Calculated properties

## an In vacancy near the interface of Al2O3 on In-terminated InP(001), 1.2 Å into the InP from interface 1, the upper cation-terminated (001) face of InP against Al2O3, at a site bonded to 2 O + 2 P
HSE06 results
remark: one site in one model; a metastable level; the defect moves or rebonds away from this site; a charge may be bound only by the small cell; this method missed its lab check
E<sub>T</sub>,vert(+3→+2) − E<sub>V</sub>(InP): 1.43 eV
lattice relaxation energy following the vertical +3 → +2 transition: 0.71 eV
E<sub>T</sub>,vert(+2→+3) − E<sub>V</sub>(InP): 0.07 eV
lattice relaxation energy following the vertical +2 → +3 transition: 0.64 eV
mass-weighted displacement ΔQ between charge states +3 and +2: 8.5 amu^½ Å